C8H4BrN2OTl (P21/c)
functional: r2SCAN+rVV10
electric field gradient V_zz at Tl: 11.3 ×10²¹ V/m²
EFG asymmetry parameter η at the Tl site: 0.66
electric field gradient V_zz at O: 19.9 ×10²¹ V/m²
EFG asymmetry parameter η at the O site: 0.73
absolute value of the nuclear quadrupole coupling constant of oxygen: 12.3 MHz
highest O NQR frequency: 3.41 MHz

Ba2LaTeO6 (C2/m)
functional: r2SCAN
electric field gradient V_zz at Ba: -6.19 ×10²¹ V/m²
EFG asymmetry parameter η at the Ba site: 0.66
absolute value of the nuclear quadrupole coupling constant of barium: 35.3 MHz
highest Ba NQR frequency: 18.9 MHz
electric field gradient V_zz at La: -3.63 ×10²¹ V/m²
EFG asymmetry parameter η at the La site: 0.67

Y2Ir4GaSn3 (P-4m2)
functional: r2SCAN
electric field gradient V_zz at Y: 3.13 ×10²¹ V/m²
EFG asymmetry parameter η at the Y site: 0.05
electric field gradient V_zz at Ga: -1.86 ×10²¹ V/m²
EFG asymmetry parameter η at the Ga site: 0.00
absolute value of the nuclear quadrupole coupling constant of gallium: 7.69 MHz
highest Ga NQR frequency: 3.84 MHz

BaH2Br4 (Fdd2)
functional: r2SCAN+rVV10
electric field gradient V_zz at Ba: -6.26 ×10²¹ V/m²
EFG asymmetry parameter η at the Ba site: 0.16
absolute value of the nuclear quadrupole coupling constant of barium: 35.7 MHz
highest Ba NQR frequency: 17.9 MHz
electric field gradient V_zz at H: 0.75 ×10²¹ V/m²
EFG asymmetry parameter η at the H site: 0.04